Calculated properties

According to r2SCAN+rVV10 on rev-vdW-DF2 geometries, an ordered monolayer of the amine C4H11N (R-NH2 → RNH2*, R = butyl) on bare m-HfO₂(001) surface (areal density 2.53 nm⁻², 2-molecule supercell) (remark: not checked against measurements; includes a rearrangement of the surface) has a reaction energy per molecule relative to the uncoated surface and gas-phase molecules (negative = favorable) of -2.23 eV.
At the BEEF-vdW on rev-vdW-DF2 geometries level, an ordered monolayer of the phosphonic acid C4H11O3P (R-PO(OH)2 → RPO3H* + ½ H2, R = butyl) on bare Au(111) surface (areal density 3.43 nm⁻², 1-molecule supercell) (remark: not checked against measurements; without the herringbone reconstruction) shows a reaction energy per molecule relative to the uncoated surface and gas-phase molecules (negative = favorable) of -0.23 eV and a work function of the bare surface of 5.35 eV.
According to rev-vdW-DF2, an ordered monolayer of the thiol C4H10S (R-SH → RS* + H*, R = butyl, H* on a surface anion) on bare wurtzite ZnO(10-10) (2.98 molecules per nm², 1 per cell) (remark: not checked against measurements) has a reaction energy per molecule relative to the uncoated surface and gas-phase molecules (negative = favorable) of -2.14 eV and an area-normalized reaction energy with respect to the uncoated substrate and the vapor (negative values favorable) of -6.4 eV/nm².
At the optB88-vdW on rev-vdW-DF2 geometries level, an ordered monolayer of the alkyne C6H10 (R-C≡CH → RCC* + ½ H2, R = butyl) on bare Cu(111) (5.21 molecules per nm², 2 per cell) (remark: not checked against measurements) shows a reaction energy per molecule relative to the uncoated surface and gas-phase molecules (negative = favorable) of -0.99 eV.
According to rev-vdW-DF2, an ordered monolayer of the phosphonic acid C12H27O3P (R-PO(OH)2 → RPO3H* + H*, R = dodecyl, H* on a surface anion) on bare rutile TiO2(110) (areal density 3.49 nm⁻², 2-molecule supercell) (remark: not checked against measurements; sensitive to the slab's thickness; protons moved, so the layer isn't quite the equation's product) has a reaction energy per molecule relative to the uncoated surface and gas-phase molecules (negative = favorable) of -3.28 eV and an area-normalized reaction energy with respect to the uncoated substrate and the vapor (negative values favorable) of -11.4 eV/nm².
According to r2SCAN+rVV10 on rev-vdW-DF2 geometries, an ordered monolayer of the sulfonic acid C12H26O3S (R-SO3H → RSO3* + H*, R = dodecyl, H* on a surface anion) on adsorbate-free Cu₂O(111) (areal density 3.23 nm⁻², 1-molecule supercell) (remark: not checked against measurements; a non-stoichiometric surface may be more stable; includes a rearrangement of the surface) has a reaction energy per molecule relative to the uncoated surface and gas-phase molecules (negative = favorable) of -3.12 eV.
According to optB88-vdW on rev-vdW-DF2 geometries, an ordered monolayer of the alkyne C6H10 (R-C≡CH → RCC* + ½ H2, R = butyl) on bare Mo(110) surface (areal density 4.77 nm⁻², 1-molecule supercell) (remark: not checked against measurements) has a reaction energy per molecule relative to the uncoated surface and gas-phase molecules (negative = favorable) of -3.56 eV.
At the BEEF-vdW on rev-vdW-DF2 geometries level, an ordered monolayer of the silanetriol C7H10O3Si (O-H* + R-Si(OH)3 → O-Si(OH)2R* + H2O, R = benzyl) on α-cristobalite SiO2(101) with 4.9 single silanols per nm² (4.9 molecules per nm², 2 per cell) (remark: not checked against measurements; the silanes aren't cross-linked) shows a reaction energy per molecule relative to the uncoated surface and gas-phase molecules (negative = favorable) of -0.48 eV.
At the rev-vdW-DF2 level, an ordered monolayer of the amine C10H6F17N (R-NH2 → RNH2*, R = 1H,1H,2H,2H-perfluorodecyl) on bare α-Al2O3(0001) (3.41 molecules per nm², 2 per cell) (remark: not checked against measurements) shows a reaction energy per molecule relative to the uncoated surface and gas-phase molecules (negative = favorable) of -2.28 eV and an area-normalized reaction energy with respect to the uncoated substrate and the vapor (negative values favorable) of -7.8 eV/nm².
At the r2SCAN+rVV10 on rev-vdW-DF2 geometries level, an ordered monolayer of the amine C4H11N (R-NH2 → RNH2*, R = butyl) on bare Ru(0001) surface (areal density 3.97 nm⁻², 1-molecule supercell) (remark: not checked against measurements) shows a reaction energy per molecule relative to the uncoated surface and gas-phase molecules (negative = favorable) of -1.48 eV and a work function of the bare surface of 5.17 eV.
According to rev-vdW-DF2, an ordered monolayer of the phosphonic acid C12H24F3O3P (R-PO(OH)2 → RPO3H* + ½ H2, R = 12,12,12-trifluorododecyl) on bare W(110) surface (areal density 4.72 nm⁻², 1-molecule supercell) (remark: not checked against measurements) has a reaction energy per molecule relative to the uncoated surface and gas-phase molecules (negative = favorable) of -3.81 eV, an area-normalized reaction energy with respect to the uncoated substrate and the vapor (negative values favorable) of -18.0 eV/nm² and a work function of the bare surface of 5.07 eV.
According to rev-vdW-DF2, an ordered monolayer of the phosphonic acid C4H11O3P (R-PO(OH)2 → RPO3* + H2, R = butyl) on bare Co(0001) (4.76 molecules per nm², 1 per cell) (remark: not checked against measurements) has a reaction energy per molecule relative to the uncoated surface and gas-phase molecules (negative = favorable) of -1.69 eV, an area-normalized reaction energy with respect to the uncoated substrate and the vapor (negative values favorable) of -8.1 eV/nm² and a work function of the bare surface of 5.22 eV.
According to r2SCAN+rVV10 on rev-vdW-DF2 geometries, an ordered monolayer of the alkyne C8H6 (Si-H* + R-C≡CH → Si-CH=CHR*, R = phenyl) on H/Si(111) (1 ML, on-top sites) (areal density 5.21 nm⁻², 2-molecule supercell) (remark: not checked against measurements) has a reaction energy per molecule relative to the uncoated surface and gas-phase molecules (negative = favorable) of -2.42 eV.
At the r2SCAN+rVV10 on rev-vdW-DF2 geometries level, an ordered monolayer of the carboxylic acid C3H6O2 (R-COOH → RCOO* + ½ H2, R = ethyl) on adsorbate-free TiN(100) (areal density 3.2 nm⁻², 2-molecule supercell) (remark: not checked against measurements) shows a reaction energy per molecule relative to the uncoated surface and gas-phase molecules (negative = favorable) of -2.61 eV and a work function of the bare surface of 2.79 eV.
At the rev-vdW-DF2 level, an ordered monolayer of the phosphonic acid C8H19O3P (R-PO(OH)2 → RPO3H* + ½ H2, R = octyl) on bare Ir(111) (4.49 molecules per nm², 2 per cell) (remark: not checked against measurements; a thicker slab probably binds a little more strongly) shows a reaction energy per molecule relative to the uncoated surface and gas-phase molecules (negative = favorable) of -1.85 eV and an area-normalized reaction energy with respect to the uncoated substrate and the vapor (negative values favorable) of -8.3 eV/nm².
According to r2SCAN+rVV10 on rev-vdW-DF2 geometries, an ordered monolayer of the amine C4H11N (R-NH2 → RNH2*, R = butyl) on bare m-ZrO₂(1̄11) surface (areal density 4.51 nm⁻², 2-molecule supercell) (remark: not checked against measurements) has a reaction energy per molecule relative to the uncoated surface and gas-phase molecules (negative = favorable) of -1.40 eV.
According to optB88-vdW on rev-vdW-DF2 geometries, an ordered monolayer of the thiol C8H18S (R-SH → RS* + H*, R = octyl, H* on a surface anion) on bare AlN(10-10) (4.32 molecules per nm², 2 per cell) (remark: not checked against measurements) has a reaction energy per molecule relative to the uncoated surface and gas-phase molecules (negative = favorable) of -3.83 eV.
At the optB88-vdW on rev-vdW-DF2 geometries level, an ordered monolayer of the phosphonic acid C12H27O3P (R-PO(OH)2 → RPO3H* + ½ H2, R = dodecyl) on bare Ta(110) (4.35 molecules per nm², 1 per cell) (remark: not checked against measurements) shows a reaction energy per molecule relative to the uncoated surface and gas-phase molecules (negative = favorable) of -4.53 eV.